Computed values

Compound, Symmetry, Theory, Result
La3NiC4, C2/m, DFT (r2SCAN), unscreened plasma energy of free electrons 3.22 eV; least unscreened plasma energy over polarisations 2.69 eV; lowest plasmon 13.12 eV; plasmonic quality −ε1/ε2 at 633 nm 0.46; sunlight absorbed by an opaque piece 47 %; daylight through a 10 nm film 48 %
CoIr₅V₄, "P4/mmm, No. 123", DFT (r2SCAN), unscreened plasma energy of free electrons 6.08 eV; least unscreened plasma energy over polarisations 4.43 eV; sunlight absorbed by an opaque piece 34 %; daylight through a 10 nm film 12 %; width of hyperbolic range 0.00 eV; mean interband ε2 from 800 to 2500 nm 40
Ga₂In₃Mg₄, "C2/m, No. 12", DFT (r2SCAN), unscreened plasma energy of free electrons 6.37 eV; least unscreened plasma energy over polarisations 4.63 eV; lowest plasmon 12.04 eV; plasmonic quality −ε1/ε2 at 633 nm 0.70; sunlight absorbed by an opaque piece 22 %; daylight through a 10 nm film 12 %
NiPdCuSn, I-4m2, DFT (r2SCAN), unscreened plasma energy of free electrons 6.65 eV; least unscreened plasma energy over polarisations 5.80 eV; lowest plasmon 15.50 eV; plasmonic quality −ε1/ε2 at 633 nm 0.26; sunlight absorbed by an opaque piece 37 %; daylight through a 10 nm film 31 %
AsPd₅Sb, "P4/mmm, No. 123", DFT (r2SCAN), unscreened plasma energy of free electrons 4.77 eV; least unscreened plasma energy over polarisations 4.62 eV; lowest plasmon 19.16 eV; plasmonic quality −ε1/ε2 at 633 nm 0.13; sunlight absorbed by an opaque piece 41 %; daylight through a 10 nm film 26 %
Mg5Ni9P7, P-6, DFT (r2SCAN), unscreened plasma energy of free electrons 1.83 eV; least unscreened plasma energy over polarisations 1.21 eV; lowest plasmon 19.46 eV; plasmonic quality −ε1/ε2 at 633 nm 0.02; sunlight absorbed by an opaque piece 49 %; daylight through a 10 nm film 38 %
Ca2PtCu4Ge3, P-4m2, DFT (r2SCAN), unscreened plasma energy of free electrons 5.01 eV; least unscreened plasma energy over polarisations 2.28 eV; lowest plasmon 14.06 eV; plasmonic quality −ε1/ε2 at 633 nm 0.96; sunlight absorbed by an opaque piece 33 %; daylight through a 10 nm film 37 %
AsB₂Ru₅Ta₂, "P4/mbm, No. 127", DFT (r2SCAN), unscreened plasma energy of free electrons 3.36 eV; least unscreened plasma energy over polarisations 2.20 eV; sunlight absorbed by an opaque piece 47 %; daylight through a 10 nm film 16 %; width of hyperbolic range 0.02 eV; mean interband ε2 from 800 to 2500 nm 18
Hf₂PdSb₃, "P4̄m2, No. 115", DFT (r2SCAN), unscreened plasma energy of free electrons 4.03 eV; least unscreened plasma energy over polarisations 1.75 eV; lowest plasmon 16.96 eV; plasmonic quality −ε1/ε2 at 633 nm 0.15; sunlight absorbed by an opaque piece 45 %; daylight through a 10 nm film 30 %
NiPdRhS4, Imma, DFT (r2SCAN), unscreened plasma energy of free electrons 2.81 eV; least unscreened plasma energy over polarisations 2.47 eV; lowest plasmon 21.12 eV; sunlight absorbed by an opaque piece 50 %; daylight through a 10 nm film 30 %; width of hyperbolic range 0.00 eV
CuPd₂Sn, "Pmmn, No. 59", DFT (r2SCAN), unscreened plasma energy of free electrons 7.06 eV; least unscreened plasma energy over polarisations 5.63 eV; lowest plasmon 12.35 eV; plasmonic quality −ε1/ε2 at 633 nm 0.49; sunlight absorbed by an opaque piece 33 %; daylight through a 10 nm film 42 %
Ba4MgAg, P4/mmm, DFT (r2SCAN), unscreened plasma energy of free electrons 2.45 eV; least unscreened plasma energy over polarisations 1.18 eV; lowest plasmon 7.48 eV; plasmonic quality −ε1/ε2 at 633 nm 0.42; sunlight absorbed by an opaque piece 47 %; daylight through a 10 nm film 50 %